Calculated properties

1. [WOCl2(OH)2(H2O)]− in water, octahedral, spin multiplicity 2: ωB97M-V/SMD//B3LYP-D4 with 12 explicit outer waters total intrinsic atomic orbital charge on the outer waters -0.02 e
2. [Sr(C6H5O7)(OH)(H2O)4]2- in aqueous media, square antiprismatic, singlet, ligand bound by 1 alcohol OH and 2 carboxyl O, protonated at coordinated alcohol O; ligand, in any protonation state: citrate: ωB97M-V/SMD//B3LYP-D4 with 12 explicit outer waters total intrinsic atomic orbital charge on the outer waters -0.42 e
3. aqueous [Zn(C10H8N2)(H2O)4]²⁺, octahedral, singlet, ligand bound by 2 ring N; ligand, in any protonation state: 2,2′-bipyridine: ωB97M-V/SMD//B3LYP-D4 with 12 explicit outer waters total intrinsic atomic orbital charge on the outer waters 0.46 e
4. aqueous [Ga(C10H12N2O8)(OH)]²⁻, octahedral, singlet, ligand bound by 2 amine N and 3 carboxyl O; ligand, in any protonation state: ethylenediaminetetraacetate: ωB97M-V/SMD//B3LYP-D4 with 12 explicit outer waters total intrinsic atomic orbital charge on the outer waters -0.59 e
5. aqueous [Zr(C4H4O5)(H2O)5]²⁺, capped trigonal prismatic, singlet, ligand bound by 1 alcohol O and 1 carboxyl O, protonated at carboxyl O; ligand, in any protonation state: L-malate: ωB97M-V/SMD//B3LYP-D4 with 12 explicit outer waters total intrinsic atomic orbital charge on the outer waters 0.75 e
6. aqueous-phase [Mo(H3SiO4)(H2O)5]2+, octahedral, quartet, ligand bound by 1 O, protonated at O ×3; ligand, in any protonation state: silicate: ωB97M-V/SMD//B3LYP-D4 with 12 explicit outer waters total intrinsic atomic orbital charge on the outer waters 0.77 e
7. aqueous [Pd(C3H2O4)(OH)(H2O)]⁻, square planar, singlet, ligand bound by 2 carboxyl O; ligand, in any protonation state: malonate: ωB97M-V/SMD//B3LYP-D4 with 12 explicit outer waters total intrinsic atomic orbital charge on the outer waters -0.27 e
8. aqueous [Ru(HO2)3(H2O)3]⁺, octahedral, singlet, ligand bound by 3 O, protonated at O ×3; ligand, in any protonation state: peroxide: ωB97M-V/SMD//B3LYP-D4 with 12 explicit outer waters total intrinsic atomic orbital charge on the outer waters 0.51 e
9. aqueous-phase [Mn(CH2N5)2(H2O)4], octahedral, sextet, ligand bound by 2 ring N; ligand, in any protonation state: 5-aminotetrazolate: ωB97M-V/SMD//B3LYP-D4 with 12 explicit outer waters total intrinsic atomic orbital charge on the outer waters -0.01 e
10. aqueous [Ga(C5H7O2)2(H2O)2]⁺, octahedral, singlet, ligand bound by 4 carbonyl O; ligand, in any protonation state: acetylacetonate: ωB97M-V/SMD//B3LYP-D4 with 12 explicit outer waters total intrinsic atomic orbital charge on the outer waters 0.14 e
11. aqueous-phase [RuBr(H2O)5]+, singlet octahedral complex: ωB97M-V/SMD//B3LYP-D4 with 12 explicit outer waters total intrinsic atomic orbital charge on the outer waters 0.36 e
12. aqueous-phase [BaF(H2O)7]+, eight-coordinate dodecahedral, singlet spin state: ωB97M-V/SMD//B3LYP-D4 with 12 explicit outer waters total intrinsic atomic orbital charge on the outer waters 0.24 e